| compound | space group | system | functional | remark | result |
|---|---|---|---|---|---|
| the gas-phase dissociative ionization e⁻ + CrCl → Cr⁺ + Cl + 2 e⁻ | - | - | CCSD(T)//ωB97X-D3(BJ) | not checked against measurements | thermochemical onset at 0 K 10.66 eV |
| hexafluoroacetylacetone (enol) adsorbed on diamond(100)-(2×1), with one H on each dimer atom | - | 0.99 intact molecules per nm² | rev-vdW-DF2//r²SCAN+rVV10 | not checked against measurements | adsorption energy E<sub>ads</sub> (negative = exothermic) -0.43 eV |
| substitutional F on the O site in amorphous In-Zn-O (In:Zn = 2:1) | - | O site, d(O–In) = 2.13, 2.17, 2.18, 2.24 Å in the pristine structure | HSE06 (relaxed in HSE06) | a learned potential made the glass; not checked against measurements; one site in one model; the glass itself moved as HSE06 relaxed it | O vacancy filling energy relative to ½F<sub>2</sub> (q = +2 empty, q = +1 filled, E<sub>F</sub> at the CBM, negative if exothermic) -3.30 eV |
| dissociation of adsorbed CH<sub>3</sub>CNCH<sub>2</sub> into adsorbed CH<sub>3</sub>CNCH and an adsorbed H atom on Ni-terminated δ-Ni<sub>2</sub>Si(100) (axes b < a < c) | - | - | optB88-vdW//rev-vdW-DF2 | not checked against measurements | reaction energy E<sub>rxn</sub>, non-interacting separate adsorbates 0.44 eV |
| gas-phase electron-impact dissociative ionization Ca(O<sub>2</sub>CH) + e⁻ → O<sub>2</sub>CH⁺ (rearranged) + Ca + 2e⁻ | - | - | ωB97M-V//ωB97X-D3(BJ) | not checked against measurements | thermochemical onset at 0 K 12.05 eV |
| Ce-alloyed polar Pca2₁ Hf<sub>0.5</sub>Zr<sub>0.5</sub>O<sub>2</sub> with Ce on 6.25% of cation sites | - | ε<sub>xx</sub> = ε<sub>yy</sub> = 0% referred to the polar phase's (111) plane, this phase's own lowest-energy orientation, one SQS realization, Hf<sub>15</sub>Zr<sub>15</sub>Ce<sub>2</sub>O<sub>64</sub> | HSE06 on r²SCAN+rVV10 geometries | not checked against measurements | energy relative to the polar o-phase (Pca2_1) film 0.0 meV per formula unit |
| a-Al<sub>2</sub>O<sub>3</sub>/a-InGa<sub>3</sub>Zn<sub>2</sub>O<sub>8</sub> interface with a nearby oxygen vacancy | - | 0.7 Å into the amorphous Al2O3 from interface 1, total charge +1, reaction: H in the O vacancy → the vacancy + H on a nearby anion | HSE06 hybrid DFT | one path at one site in one model; not checked against measurements | ΔE‡ (forward) 2.58 eV; activation energy of the reverse reaction 0.26 eV; reaction energy, ΔE 2.33 eV |
| [CH3][N]1[SiH]2[N]([CH3])[C]12[CH3] adsorbed on Co(0001) | - | - | rev-vdW-DF2 | this method missed its lab check; some starts fell apart, so it may be short-lived | E<sub>ads</sub> (negative if bound) -3.42 eV; formation energy referenced to gas-phase CH<sub>4</sub>, NH<sub>3</sub>, SiH<sub>4</sub> and H<sub>2</sub> 1.95 eV |
| the reaction CH3C(CH)O* → CH3CO* + CH* on Ru(0001) | - | - | rev-vdW-DF2 | not checked against measurements | reaction energy E<sub>rxn</sub>, non-interacting separate adsorbates -0.24 eV |
| diamond cubic Si | #227 | O<sub>i</sub>–Pt<sub>Si</sub>, charge +1, spin 1/2, about Cs symmetry, nucleus: Si with 4 Si at 2.35 to 2.36 Å, 5.84 Å from the atom with the most spin, mean of 2 alike | DD-PBE0 on HSE06 geometries | probably depends on the cell's size | Voronoi spin population of the atom 0.021 electrons |
| bare Mo(110) | - | ordered monolayer of the phosphonic acid C6H6F9O3P (R-PO(OH)2 → RPO3H* + ½ H2, R = 1H,1H,2H,2H-perfluorohexyl), 2.86 molecules per nm², 1 per cell | rev-vdW-DF2 | - | number of gauche defects in the chains 0 per cell; avg. no. of bonds to substrate 4 per molecule; average O–Mo bond length (molecule–surface) 2.30 Å |
| hydroxylated monoclinic ZrO2(-111), with 4.5 bridging OH per nm² | - | reaction [C4H11O3P]* + Ru(tmm)(CO)3 → [C4H11O3P]Ru(tmm)(CO)2* + CO (Ru(tmm)(CO)3 = tricarbonyl(trimethylenemethane)ruthenium) at a full inhibitor layer of butylphosphonic acid (bound by BuPO3H2 + OH* → PC4H10O3* + H2O; 4.5 per nm²), 1.33 nm² cell, gas at 10 Pa | transition-state theory on optB88-vdW//r²SCAN+rVV10 | not checked against measurements; an unconfirmed saddle; the reference layer relaxed to a lower form; with estimated vibrations | Arrhenius parameter E<sub>a</sub> for the rate constant from the adsorbed state at 250 °C 2.04 eV; log10 of the rate constant from the adsorbed state in s⁻¹ at 250 °C -6.4; log10(k_−1/s⁻¹) for the reverse step at 250 °C 10.2; log10 of the reaction probability at 250 °C -20.7 |
| amorphous InGaZnO<sub>4</sub> | - | Zn atom (neighbours O at 1.88, 1.88 and 1.89 Å; nearest metal Zn at 3.07 Å; 2.21 Å from the defect) at an O vacancy (charge +2; the missing O was bonded to 2 In and 2 Zn; nearest metals Zn at 2.2 Å, In at 2.3 Å, In at 2.4 Å, Zn at 2.5 Å and Zn at 3.4 Å) | r2SCAN meta-GGA | not checked against measurements; a learned potential made the glass; without the cell's charged background, about 0.2 eV higher per unit of positive charge; with the core hole its sign may differ | initial-state zinc 1s core-electron binding energy minus its mean value in the film without defects 0.76 eV; Zn 1s binding energy shift in the initial-state approximation, relative to the same atom without the defect 1.12 eV |
| clean C54-TiSi<sub>2</sub>(001) | - | Cl atom (bonded to Si; Cl-Si 2.05 Å; one of 2 alike) of intact adsorbed Si2Cl6, at a coverage of 0.64/nm² | RPBE ΔSCF on r²SCAN+rVV10 geometries | its lab check passed, but had no case like this; the thin slab distorts; the surface is metastable, as it has a lower form; partly dissociated, with a bond stretched by over 18%; at best metastable, as a reacted form is lower; a bond of the surface opens; a charge-transfer final state, so the main line may lie higher | Cl 2p3/2 binding energy (referenced to the Fermi level, calibrated to one measured line) 199.82 eV |
| bare RuAl(110) | - | surface Ru atom (bonded to 6 Al and 4 Ru, and to C and O of the adsorbate; 0.1 Å above the adsorbate-free surface's top heavy atom) beside intact adsorbed acetic acid, coverage 1.00 per nm² | r²SCAN on r²SCAN+rVV10 geometries | - | ground-state q<sub>Bader</sub>(Ru) -1.19 e; net Bader charge of the core-ionized ruthenium atom, core-hole charge included -1.17 e |
| clean W(110) surface | - | reaction EtI → C2H4* + I* + H* (in which further bonds part too; EtI = iodoethane), surface cell area 1.13 nm² | optB88-vdW//r²SCAN+rVV10 | r2SCAN+rVV10 missed its lab check on barriers; a structure isn't fully relaxed | ΔE‡ (from the adsorbed state) 0.23 eV; TS energy relative to separated reactants -1.07 eV |